amorphous Al59Si22La19 oxide was studied in r²SCAN+U with HSE06's shift (remark: a learned potential made the glass), where its calculated Tauc band gap equals 6.198 eV and its n(633 nm) equals 1.710.

Within r²SCAN with HSE06's shift, melt-quenched amorphous Sb–Te (49 at.% Sb and 51 at.% Te) (remark: a learned potential made the glass; this method failed a lab check: Tauc gap, between like materials) is found to have a calculated Tauc band gap of 0.590 eV.

melt-quenched amorphous In–Sb–Te (11 at.% In, 12 at.% Sb and 77 at.% Te) was studied in r²SCAN with HSE06's shift, where its calculated Tauc band gap equals 0.849 eV and its n(1550 nm) equals 4.164.

Within r²SCAN+U with HSE06's shift, melt-quenched amorphous SiCaLaOx (Si:Ca:La = 54:27:19) (remark: a learned potential made the glass) is found to have a calculated Tauc band gap of 6.363 eV and a n(633 nm) of 1.695.

melt-quenched amorphous Ge–Sb–Te (24 at.% Ge, 36 at.% Sb and 40 at.% Te) was studied in r²SCAN with HSE06's shift (remark: a learned potential made the glass; this method failed a lab check: Tauc gap, between like materials), where its calculated Tauc band gap equals 0.380 eV.

amorphous Si40Al36La24 oxide was studied in r²SCAN+U with HSE06's shift (remark: a learned potential made the glass), where its calculated Tauc band gap equals 6.205 eV and its n(633 nm) equals 1.712.

melt-quenched amorphous Ge–Sb–Se (27 at.% Ge, 34 at.% Sb and 39 at.% Se) was studied in r²SCAN with HSE06's shift (remark: a learned potential made the glass; this method failed a lab check: Tauc gap, between like materials), where its calculated Tauc band gap equals 0.593 eV.

melt-quenched amorphous Ge–Te–Se (49 at.% Ge, 33 at.% Te and 18 at.% Se) was studied in r²SCAN with HSE06's shift (remark: a learned potential made the glass; this method failed a lab check: Tauc gap, between like materials), where its calculated Tauc band gap equals 0.430 eV.

amorphous Si62Al20La18 oxide was studied in r²SCAN+U with HSE06's shift (remark: a learned potential made the glass), where its calculated Tauc band gap equals 6.483 eV and its n(633 nm) equals 1.648.

melt-quenched amorphous Ge–Te–Se (31 at.% Ge, 37 at.% Te and 32 at.% Se) was studied in r²SCAN with HSE06's shift (remark: a learned potential made the glass; this method failed a lab check: Tauc gap, between like materials), where its calculated Tauc band gap equals 0.875 eV.

Within r²SCAN with HSE06's shift, amorphous Ge48Te34Se18 (remark: a learned potential made the glass; this method failed a lab check: Tauc gap, between like materials) is found to have a calculated Tauc band gap of 0.555 eV.

Within r²SCAN with HSE06's shift, melt-quenched amorphous GeTe (atomic ratio Ge:Te = 25:75) (remark: a learned potential made the glass; this method failed a lab check: Tauc gap, between like materials) is found to have a calculated Tauc band gap of 0.645 eV.

Within r²SCAN+U with HSE06's shift, melt-quenched amorphous SiBLaOx (Si:B:La = 64:26:10) (remark: a learned potential made the glass) is found to have a calculated Tauc band gap of 6.815 eV and a n(633 nm) of 1.530.

melt-quenched amorphous Ga–Se (29 at.% Ga and 71 at.% Se) was studied in r²SCAN with HSE06's shift, where its calculated Tauc band gap equals 1.524 eV.

Within r²SCAN with HSE06's shift, amorphous Sb31Se69 is found to have a calculated Tauc band gap of 1.506 eV and a n(1550 nm) of 3.016.

melt-quenched amorphous As–Te–Se–S (15 at.% As, 33 at.% Te, 26 at.% Se and 26 at.% S) was studied in r²SCAN with HSE06's shift, where its calculated Tauc band gap equals 1.174 eV and its n(1550 nm) equals 3.039.